Simulation summary

RPBE ΔSCF on r2SCAN+rVV10 geometries gives a surface Ir atom (bonded to H and 9 Ir, and to B of the adsorbate; 1.1 Å below the adsorbate-free surface's top heavy atom; one of 2 alike) beside reacted BH3 (split into B (on Ir and O), 2 × H (on Ir) and OH (with O from the slab, with no bond to the surface)) on Ir(111), with a quarter layer of O in fcc hollows (2×2) (coverage 0.98 per nm²) (remark: its lab check passed, but had no case like this; other products may be lower) an Ir 4f7/2 core-electron binding energy (CEBE) from EF on a scale anchored to one measured line of 60.67 eV and an Ir 4f7/2 binding energy shift relative to the substrate peak of -0.14 eV.